Formula	Symmetry	System	Functional	Remark	Result
InIrHfMg	F-43m	-	LDA	-	polycrystalline shear modulus in the Voigt-Reuss-Hill approximation 53.49 GPa; aggregate Young's modulus Y (VRH) 144.3 GPa; elastic modulus C11 182.5 GPa; elastic modulus C12 146.8 GPa; elastic modulus C44 106.9 GPa
AuTi3N	Pm-3m	-	PBEsol+DMFT	-	largest long-lived d-shell local moment in the paramagnetic state 0.253 μ_B; maximum instantaneous local moment of a d shell 1.601 μ_B; m*/m_band 1.332
AlGa2NP2	I-4m2	uniaxial [001] strain of +3%	PBEsol+D3(BJ)	-	elastic strain energy 4.688 meV per atom; σ (uniaxial, tension positive) 3.245 GPa
AgLuFr2Br6	Fm-3m	uniaxial [110] strain of +1.5%	r²SCAN	-	crystallographic density Dx 5.652 g/cm3; avg. NN distance rNN 2.994 Å; shortest bond length from Ag to its first coordination sphere 2.844 Å; distance from silver to the furthest atom in its first coordination sphere 2.893 Å; average transverse strain -0.479 %
CuAu-I-type MnIr	-	-	SCAN	-	DOS near EF (about ±0.4 eV) 1.099 states/eV per atom; largest atomic spin magnetic moment 3.268 μ_B
AlInPSb	P2221	-	PBEsol	-	calculated band gap 0.28 eV
MnKSe2	I-4m2	-	BEEF-vdW	-	atomic volume 27.8 Å³ per atom
As2Al2N3P	Pmm2	-	PBEsol	without LO-TO splitting	highest phonon wavenumber at q = 0 (without LO–TO splitting) 672 1/cm
ZnLiGe	F-43m	-	AM05	-	DOS near EF (about ±0.2 eV) 0.357 states/eV per atom; mean Fermi velocity ⟨vF⟩ 10.78 10⁵ m/s; polycrystalline shear modulus in the Voigt-Reuss-Hill approximation 3.16 GPa; aggregate Young's modulus Y (VRH) 9.29 GPa; elastic modulus C11 52.59 GPa; elastic modulus C12 45.98 GPa
WNb3	Pm-3n	+2.25% shear deformation between [001] and [110]	PBEsol	without LO-TO splitting	highest phonon wavenumber at q = 0 (without LO–TO splitting) 258 1/cm
Sn2Mg2P3As	C2	+0.75% isotropic strain within the (001) plane	PBEsol	-	atomic volume 25.7 Å³ per atom
RbLiCdF6	P312	-	PBEsol	-	softest optical mode frequency at q = 0 (negative if unstable) 64.80 1/cm